PBEsol gives the (010) surface of Pt3Pd2Ga (C2/m) (8.4 Å film) a surface energy of 2.0 J/m².
r²SCAN predicts that the neutral point defect V$_{\mathrm{La}}$ in CaLa$_2$Zn (P4/mmm) (32-atom cell, from the pure elements) has a defect formation energy of 1.4 eV.
r²SCAN gives Co$_3$Ga$_3$Ge (R-3m) a lattice constant a of 7.965 Å and a lattice constant c of 4.950 Å.
LDA gives B2 IrSc (Pm-3m) a theoretical gap between filled and empty levels of 0.000 eV.